ruthenium monophosphide(1 0 0) slab (space group Pnma, orthorhombic), d<sub>slab</sub> = 11.0 Å by DFT (LDA) => DOS near E<sub>F</sub> (about ±0.2 eV) 0.720 states/eV per atom
NbMo (space group Cmmm, orthorhombic) by DFT-PBE => DOS near E<sub>F</sub> (about ±0.2 eV) 0.632 states/eV per atom, average Fermi velocity 7.447 10⁵ m/s
ZnAuGe<sub>2</sub>(1 0 0) slab (space group Pmn2<sub>1</sub>, orthorhombic), d<sub>slab</sub> = 8.0 Å by DFT-PBE => DOS near E<sub>F</sub> (about ±0.2 eV) 0.338 states/eV per atom
body-centered cubic tungsten(1 1 0) slab, d<sub>slab</sub> = 13.4 Å by rev-vdW-DF2 => DOS near E<sub>F</sub> (about ±0.2 eV) 0.617 states/eV per atom